Calculations on Cu$_2$GeSe$_3$ (Cmc2$_1$) with r2SCAN yield a NN Ge–Se separation of 2.36 Å and a NN Cu–Se separation of 2.40 Å.
With r²SCAN+rVV10, we obtain for RbAgPb$_2$Br$_6$ (R3) a CBM effective mass of 0.72 m_e.
With r2SCAN, we obtain for TiAgAl (Cmcm) a Ti 3d PDOS at E$_F$ (states/eV/Ti atom) of 0.81, an Ag 4d PDOS at E$_F$ (states/eV/Ag atom) of 0.041 and an Al 3p PDOS at E$_F$ (states/eV/Al atom) of 0.17.
With r2SCAN, we obtain for YMgRu (P2$_1$/c) a 4d-projected electron count per Y site in the occupied bands of 2.1, a centre of gravity of the occupied Y 4d states with respect to the Fermi energy of -1.90 eV, a 4d-projected electron count per Ru site in the occupied bands of 7.7 and a centre of gravity of the occupied Ru 4d states with respect to the Fermi energy of -2.00 eV.
With r²SCAN shifted to the HSE06 gap, we obtain for CuFe$_2$Rh$_3$S$_8$ (R3m) an index of refraction at 589 nm for light polarized perpendicular to the c-axis of 3.93 and a refractive index n$_c$ at 589 nm of 3.05.
With r2SCAN, we obtain for AuAlS$_2$ (C2/c) a 5d-projected electron count per Au site in the occupied bands of 9.6, a gold 5d band centre (filled states only, valence band top at zero) of -3.43 eV, a 3p-projected electron count per Al site in the occupied bands of 1.7, a 3p-projected electron count per S site in the occupied bands of 4.7 and a sulfur 3p band centre (filled states only, valence band top at zero) of -3.88 eV.
With r²SCAN+rVV10, we obtain for BaHfSe$_3$ (Cmcm) a NN Hf–Se separation of 2.55 Å and a NN Ba–Se separation of 3.24 Å.
Calculations on Pu$_2$Cl$_8$F (P$\bar{1}$) with r²SCAN+rVV10 yield a zz component of the F electric-field-gradient tensor in its principal axis system of 8.93 ×10²¹ V/m² and a quadrupole asymmetry parameter for fluorine of 0.34.